{"formula": "Rb2IrNb3O12", "sg": "R-3m", "case": "193Ir nuclear gamma resonance (NGR) spectrum", "xc": "r2SCAN", "isomer shift against Ir metal (Ir) [mm/s]": 1.41}
{"formula": "BaIrCuAl5", "sg": "Imm2", "case": "193Ir Mössbauer spectrum", "xc": "r2SCAN", "isomer shift against Ir metal (Ir) [mm/s]": 1.02}
{"formula": "CaRhIrSi2", "sg": "I-4m2", "case": "193Ir nuclear gamma resonance (NGR) spectrum", "xc": "r2SCAN", "isomer shift against Ir metal (Ir) [mm/s]": 0.06}
{"formula": "IrCuZn2", "sg": "P4/mmm", "case": "193Ir nuclear gamma resonance (NGR) spectrum", "xc": "r2SCAN", "isomer shift against Ir metal (Ir) [mm/s]": -1.08}